Computed values

[r2SCAN] ZrN in No. 225, substrate-free layer, 1.72 nm thick, parallel to the (111) plane, 13 atomic layers, both faces Zr-terminated, 300 K, current along [1-21] (remark: not checked against measurements; magnetic here, unlike the bulk, perhaps spuriously; functionals differ widely on its moments): ballistic conductance per width = 13.6 G₀/nm, ballistic conductance per cross-sectional area = 0.613 ×10¹⁵ S/m², ratio to the bulk's ballistic conductance per area = 0.541, ratio to the bulk's conductivity (at the same constant relaxation time) = 0.272, share of the ballistic conductance in the majority spin channel = 45 %
[PBEsol on rescaled r2SCAN geometries] Cu in No. 225, substrate-free layer, 0.89 nm thick, parallel to the (100) plane, 5 atomic layers, 300 K, current along [011] (remark: not checked against measurements): ballistic conductance per width (Fermi level shifted by -0.2 eV) = 12.4 G₀/nm, ballistic conductance per width (Fermi level shifted by -0.1 eV) = 12.6 G₀/nm, ballistic conductance per width (Fermi level shifted by +0.1 eV) = 13.7 G₀/nm, ballistic conductance per width (Fermi level shifted by +0.2 eV) = 14.1 G₀/nm